Experimentally, LaSn3 (Pm-3m) has a band gap of 0 eV (a metal, no gap). WC+SOC predicts that AuCu3-type lanthanum tristannide has a calculated band gap Eg of 0.00 eV.
PBE+SOC gives B2 HfRu a calculated band gap Eg of 0.00 eV.
HSE03 gives CaMg2Sb2 [C2/m] a calculated band gap Eg of 1.15 eV.
r2SCAN+D3(BJ) gives Al₃AsSb₂ [#119] a calculated band gap Eg of 1.33 eV.